First-principles data

[r²SCAN] additional tungsten atom in the amorphous Ni50Zr50 matrix, relaxed from the largest voids, mean over sites (remark: this method missed its lab check; a learned potential made the glass; single hops understate the barrier to diffusion): barrier of the easiest single hop = 1.23 eV
[PBEsol on r²SCAN geometries] additional hafnium atom in the amorphous TiN matrix, relaxed from the largest voids, mean over sites (remark: the same calculation in r2SCAN missed its lab check; a learned potential made the glass; single hops understate the barrier to diffusion): barrier of the easiest single hop = 1.60 eV
[RPBE on r²SCAN geometries] an extra Sb atom in amorphous Ta50C25N25, relaxed from the largest voids, mean over sites (remark: the same calculation in r2SCAN missed its lab check; a learned potential made the glass; other atoms move most in some hops; single hops understate the barrier to diffusion): barrier of the easiest single hop = 2.20 eV, solution energy at the easiest hop's saddle (against bulk Sb) = 4.38 eV
[r²SCAN] an extra Sn atom in amorphous W64B20N16, relaxed from the largest voids, mean over sites (remark: this method missed its lab check; a learned potential made the glass; a lower path may be missing; other atoms move most in some hops; single hops understate the barrier to diffusion): barrier of the easiest single hop = 3.34 eV
[RPBE on r²SCAN geometries] additional zirconium atom in the amorphous TiB2 matrix, relaxed from the largest voids, mean over sites (remark: the same calculation in r2SCAN missed its lab check; a learned potential made the glass; single hops understate the barrier to diffusion): barrier of the easiest single hop = 3.12 eV
[PBEsol on r²SCAN geometries] additional gold atom in the amorphous Ta4N matrix, relaxed from the largest voids, mean over sites (remark: the same calculation in r2SCAN missed its lab check; a learned potential made the glass; other atoms move most in some hops; some hops don't start from their lowest state; single hops understate the barrier to diffusion): barrier of the easiest single hop = 2.25 eV, solution energy at the easiest hop's saddle (against bulk Au) = 1.73 eV
[RPBE on r²SCAN geometries] additional yttrium atom in the amorphous Mo2C matrix, relaxed from the largest voids, mean over sites (remark: the same calculation in r2SCAN missed its lab check; a learned potential made the glass; single hops understate the barrier to diffusion): barrier of the easiest single hop = 4.29 eV, solution energy at the easiest hop's saddle (against bulk Y) = 5.21 eV
[RPBE on r²SCAN geometries] additional palladium atom in the amorphous Ti47N33O20 matrix, relaxed from the largest voids, mean over sites (remark: the same calculation in r2SCAN missed its lab check; a learned potential made the glass; other atoms move most in some hops; single hops understate the barrier to diffusion): barrier of the easiest single hop = 1.12 eV, solution energy at the easiest hop's saddle (against bulk Pd) = 2.57 eV
[PBEsol on r²SCAN geometries] additional platinum atom in the amorphous Ta4N matrix, relaxed from the largest voids, mean over sites (remark: the same calculation in r2SCAN missed its lab check; a learned potential made the glass; single hops understate the barrier to diffusion): barrier of the easiest single hop = 2.57 eV, solution energy at the easiest hop's saddle (against bulk Pt) = 0.88 eV
[r²SCAN] additional boron atom in the amorphous W50Si20N30 matrix, relaxed from the largest voids, mean over sites (remark: this method missed its lab check; a learned potential made the glass; the glass settled further at some sites; some hops end in hardly any well; single hops understate the barrier to diffusion): barrier of the easiest single hop = 1.02 eV, solution energy at the easiest hop's saddle (against bulk B) = 1.11 eV
[PBEsol on r²SCAN geometries] an extra V atom in amorphous Ru46W28N26, relaxed from the largest voids, mean over sites (remark: the same calculation in r2SCAN missed its lab check; a learned potential made the glass; some hops end in hardly any well; the glass settled further at some sites; single hops understate the barrier to diffusion): barrier of the easiest single hop = 1.07 eV, solution energy at the easiest hop's saddle (against bulk V) = 0.02 eV
[PBEsol on r²SCAN geometries] an extra Nb atom in amorphous Ta50Si20N30, relaxed from the largest voids, mean over sites (remark: the same calculation in r2SCAN missed its lab check; a learned potential made the glass; single hops understate the barrier to diffusion): barrier of the easiest single hop = 1.68 eV
[r²SCAN] additional zirconium atom in the amorphous MoN matrix, relaxed from the largest voids, mean over sites (remark: this method missed its lab check; a learned potential made the glass; a lower path may be missing; the glass settled further at some sites; some hops don't start from their lowest state; single hops understate the barrier to diffusion): barrier of the easiest single hop = 1.82 eV, solution energy at the easiest hop's saddle (against bulk Zr) = -0.79 eV
[RPBE on r²SCAN geometries] an extra Ag atom in amorphous Mo2C, relaxed from the largest voids, mean over sites (remark: the same calculation in r2SCAN missed its lab check; a learned potential made the glass; other atoms move most in some hops; single hops understate the barrier to diffusion): barrier of the easiest single hop = 2.07 eV, solution energy at the easiest hop's saddle (against bulk Ag) = 4.64 eV
[r²SCAN] additional indium atom in the amorphous Ni60Nb40 matrix, relaxed from the largest voids, mean over sites (remark: this method missed its lab check; a learned potential made the glass; single hops understate the barrier to diffusion): barrier of the easiest single hop = 1.47 eV
[PBEsol on r²SCAN geometries] additional beryllium atom in the amorphous Ta40W35Si25 matrix, relaxed from the largest voids, mean over sites (remark: the same calculation in r2SCAN missed its lab check; a learned potential made the glass; the glass settled further at some sites; single hops understate the barrier to diffusion): barrier of the easiest single hop = 1.43 eV, solution energy at the easiest hop's saddle (against bulk Be) = 1.28 eV